Calculations on Sm2(CN2)3 [C2/m] with Boltzmann equation in r²SCAN yield a share of the lattice thermal conductivity that is tunnelling between modes at 300 K by the Boltzmann equation in r2SCAN of 2.64 %, a ratio of the best direction's lattice thermal conductivity to the worst's at 300 K by the Boltzmann equation in r2SCAN of 2.02, a lattice thermal conductivity in its worst direction at 300 K by the Boltzmann equation in r2SCAN of 5.57 W/(m K), a mean width of the phonons, as a share of their frequency, at 300 K by the Boltzmann equation in r2SCAN of 1.80 % and a mean lattice thermal conductivity in r2SCAN at 300 K of 7.93 W/(m K). With Boltzmann equation in r²SCAN, we obtain for barium metatantalate [Cmcm] a share of the lattice thermal conductivity that is tunnelling between modes at 300 K by the Boltzmann equation in r2SCAN of 24.45 %, a ratio of the best direction's lattice thermal conductivity to the worst's at 300 K by the Boltzmann equation in r2SCAN of 3.32, a lattice thermal conductivity in its worst direction at 300 K by the Boltzmann equation in r2SCAN of 1.69 W/(m K), a mean width of the phonons, as a share of their frequency, at 300 K by the Boltzmann equation in r2SCAN of 3.27 % and a mean lattice thermal conductivity in r2SCAN at 300 K of 3 W/(m K).